{"compound": "reaction TiCpCl3* → TiCpCl2* + Cl* on Al-terminated γ-TiAl(110) precovered with 6.6 H per nm²", "system": "1.37 nm² surface supercell", "method": "RPBE//rev-vdW-DF2", "remark": "the layer rearranges into a lower form than its reference; counts from the reactant's rearranged layer; the top may be too high, as its layer is in a higher form than the reactant's", "forward activation barrier from the adsorbed reactant [eV]": 0.14}
{"compound": "reaction Al(N(CH3)2)2(iPr-amd)* → Al(N(CH3)2)(iPr-amd)* + N(CH3)2* on Al-terminated Ni2Al3(10-11)", "system": "iPr-amd: N,N'-diisopropylacetamidinate", "method": "optB88-vdW//rev-vdW-DF2", "remark": "the same calculation in rev-vdW-DF2 missed its lab check", "forward activation barrier from the adsorbed reactant [eV]": 0.40, "E_TS − E(gas-phase reactant) [eV]": -2.21}
{"compound": "splitting of Al(CH3)3* into Al(CH3)2* and CH3* on the (0001) face of ruthenium with preadsorbed chlorine at 5.9 × 10¹⁴ cm⁻²", "system": "1.02 nm² surface supercell", "method": "rev-vdW-DF2", "remark": "this method missed its lab check on clean surfaces' barriers", "forward activation barrier from the adsorbed reactant [eV]": 0.12, "E_TS − E(gas-phase reactant) [eV]": -1.10}
{"compound": "SiH3CH3(a) → CH3(a) + SiH3(a) on Si-terminated Mo3Si(110) with 3.0 adsorbed CO per nm²", "system": "1.35 nm² surface supercell", "method": "rev-vdW-DF2", "remark": "this method missed its lab check on clean surfaces' barriers", "forward activation barrier from the adsorbed reactant [eV]": 0.87, "reverse reaction barrier with respect to separately adsorbed products [eV]": 0.78, "E_TS − E(gas-phase reactant) [eV]": -0.53, "ΔE_TS relative to the clean surface (gas-phase reference for both) [eV]": 0.01}
{"compound": "the reaction HCO* → CO* + H* on Ir(100)", "method": "RPBE//rev-vdW-DF2", "remark": "the saddle is mainly another motion than the bond's breaking", "forward activation barrier from the adsorbed reactant [eV]": 0.41}
{"compound": "surface reaction CH2CCH_ads → CHCCH_ads + H_ads on single-crystal Rh(100)", "method": "optB88-vdW//rev-vdW-DF2", "remark": "the same calculation in rev-vdW-DF2 missed its lab check", "forward activation barrier from the adsorbed reactant [eV]": 0.93}
{"compound": "reaction MoHCp(CO)3* → MoH(CO)3* + (Cp)* on Mo(110) precovered with 1.7 (Cp) per nm²", "system": "1.75 nm² surface supercell", "method": "optB88-vdW//rev-vdW-DF2", "remark": "the same calculation in rev-vdW-DF2 missed its lab check on clean surfaces' barriers; an adsorbed state may be short-lived; it may split as it lands; only an estimate, as no saddle converged", "forward activation barrier from the adsorbed reactant [eV]": 2.81}
{"compound": "elementary step CH3CH2CH2C* → CH3CH2CHC* + H* at the Al/Ru-terminated (110) surface of RuAl", "method": "optB88-vdW//rev-vdW-DF2", "remark": "the same calculation in rev-vdW-DF2 missed its lab check", "forward activation barrier from the adsorbed reactant [eV]": 0.60}
{"compound": "elementary step PF3* → PF2* + F* at the Co/Si-terminated (110) surface of CoSi2", "method": "r2SCAN+rVV10//rev-vdW-DF2", "remark": "the same calculation in rev-vdW-DF2 missed its lab check", "forward activation barrier from the adsorbed reactant [eV]": 0.93, "E_TS − E(gas-phase reactant) [eV]": -0.86}
{"compound": "elementary step SiH3CH3* → SiH2CH3* + H* on the Si termination of TaSi2(10-12) at 15.7 nm⁻² F precoverage", "system": "1.53 nm² surface supercell", "method": "RPBE//rev-vdW-DF2", "remark": "the surface itself rearranges; the layer rearranges into a lower form than its reference; the layer has a lower arrangement that the search missed; counts from the reactant's rearranged layer; the search may have missed a lower arrangement of the layer; may include a further rebuilding of the surface; the reactant is unbound in this method, so this means little", "forward activation barrier from the adsorbed reactant [eV]": 0.59}
{"compound": "reaction Cu(dmap)2* → Cu(CH3N(CH3)CH2CH(CH2)O)(dmap)* + H* on Al-terminated θ-CuAl2(001) precovered with 2.7 CH3CH(CH2)CH3 per nm², dmap being 1-dimethylamino-2-propoxide", "system": "1.83 nm² cell, dmap: 1-dimethylamino-2-propoxide", "method": "r2SCAN+rVV10//rev-vdW-DF2", "remark": "the same calculation in rev-vdW-DF2 missed its lab check on clean surfaces' barriers; the surface itself rearranges; the layer rearranges into a higher form than its reference, and a lower one may exist; the search may have missed a lower arrangement of the layer", "forward activation barrier from the adsorbed reactant [eV]": 2.04}
{"compound": "reaction Ni(tmeda)(C2H5)Cl* → Ni(tmeda)(C2H4)Cl* + H* on Ni(111)", "system": "tmeda: tetramethylethylenediamine", "method": "RPBE//rev-vdW-DF2", "forward activation barrier from the adsorbed reactant [eV]": 0.76}
{"compound": "the reaction ZrCpCl2* → ZrCpCl* + Cl* on Al-terminated D023-ZrAl3(110)", "method": "rev-vdW-DF2", "remark": "this method missed its lab check", "forward activation barrier from the adsorbed reactant [eV]": 0.39}
{"compound": "reaction Ti(N(CH3)2)3Cp(NH)* → Ti(HN(CH3)2)(N(CH3)2)2CpN* on N/Ti-terminated TiN(100)", "method": "optB88-vdW//rev-vdW-DF2", "remark": "the same calculation in rev-vdW-DF2 missed its lab check; only an estimate, as no saddle converged; further bonds break past the saddle", "forward activation barrier from the adsorbed reactant [eV]": 1.12}
{"compound": "surface reaction SiH2Cl2* → SiHCl2* + H* over CoSi(100) (Co/Si termination) at an iPr-dad coverage of 0.6 per nm²", "system": "1.56 nm² cell, iPr-dad: 1,4-diisopropyl-1,4-diazabutadiene", "method": "rev-vdW-DF2", "remark": "this method missed its lab check on clean surfaces' barriers; an adsorbed state may be short-lived", "forward activation barrier from the adsorbed reactant [eV]": 0.30}
{"compound": "reaction Ru(CO)4* → Ru(CO)3* + CO* on Ru/Si-terminated CsCl-type RuSi(110) precovered with 5.1 Cl per nm²", "system": "0.97 nm² surface supercell", "method": "r2SCAN+rVV10//rev-vdW-DF2", "remark": "the same calculation in rev-vdW-DF2 missed its lab check on clean surfaces' barriers; the layer rearranges into a higher form than its reference, and a lower one may exist; the barrier may be too high, as the path starts above the reactants' lowest state; the saddle has no imaginary mode on a rigid slab", "forward activation barrier from the adsorbed reactant [eV]": 0.79}
{"compound": "the reaction OC(O)CHC(O)O* → OC(O)CHCO* + O* on Pt(111)", "method": "RPBE//rev-vdW-DF2", "forward activation barrier from the adsorbed reactant [eV]": 0.98}
{"compound": "*CH2CCH2 → *CH2CCH + *H on NiAl(100) (Al-terminated)", "method": "optB88-vdW//rev-vdW-DF2", "remark": "the same calculation in rev-vdW-DF2 missed its lab check", "forward activation barrier from the adsorbed reactant [eV]": 1.00, "E_TS − E(gas-phase reactant) [eV]": -1.84}
{"compound": "the reaction Ti(N(CH3)2)3(Cp)* → Ti(N(CH3)2)3* + (Cp)* on Si-terminated C54-TiSi2(111) precovered with 13.2 H per nm²", "system": "1.82 nm² cell", "method": "optB88-vdW//rev-vdW-DF2", "remark": "the same calculation in rev-vdW-DF2 missed its lab check on clean surfaces' barriers; the surface itself rearranges; the layer rearranges into a lower form than its reference; counts from the reactant's rearranged layer; the top may be too high, as its layer is in a higher form than the reactant's; the search may have missed a lower arrangement of the layer; may include a further rebuilding of the surface", "forward activation barrier from the adsorbed reactant [eV]": 1.74}
{"compound": "the reaction SiH3CH3* → CH3* + SiH3* on Si-terminated PtSi(011) (axes b < a < c) precovered with 15.8 Si per nm²", "system": "1.58 nm² cell", "method": "r2SCAN+rVV10//rev-vdW-DF2", "remark": "the same calculation in rev-vdW-DF2 missed its lab check on clean surfaces' barriers; the search may have missed a lower arrangement of the layer", "forward activation barrier from the adsorbed reactant [eV]": 1.90, "E_TS − E(gas-phase reactant) [eV]": 1.56}
{"compound": "reaction Hf(NH3)Cp2Cl* → Hf(HCl)(NH2)Cp2* on Hf/N-terminated HfN(100)", "method": "RPBE//rev-vdW-DF2", "remark": "only an estimate, as no saddle converged; a reactant or product has no intact minimum", "forward activation barrier from the adsorbed reactant [eV]": 2.18}
{"compound": "dissociation of MoCl4* into MoCl3* and Cl* on the Si-terminated (112) surface of tetragonal MoSi2 precovered with 16.9 Si/nm²", "system": "1.24 nm² surface supercell", "method": "optB88-vdW//rev-vdW-DF2", "remark": "the same calculation in rev-vdW-DF2 missed its lab check on clean surfaces' barriers; the surface itself rearranges; the layer rearranges into a lower form than its reference; the layer has a lower arrangement that the search missed; counts from the reactant's rearranged layer; the barrier may be too low, as DFT didn't follow the whole path", "forward activation barrier from the adsorbed reactant [eV]": 0.21}
{"compound": "*SiBr2CH3 → *SiBrCH3 + *Br on Mo5Si3(110) (Si-terminated)", "method": "optB88-vdW//rev-vdW-DF2", "remark": "the same calculation in rev-vdW-DF2 missed its lab check; the saddle is mainly another motion than the bond's breaking", "forward activation barrier from the adsorbed reactant [eV]": 0.19}
{"compound": "decomposition Al(CH3)3I* → Al(CH3)2I* + CH3* on CuAl(001) in its η2 phase (Al/Cu-terminated, axes b < c < a)", "method": "r2SCAN+rVV10//rev-vdW-DF2", "remark": "the same calculation in rev-vdW-DF2 missed its lab check", "forward activation barrier from the adsorbed reactant [eV]": 0.46}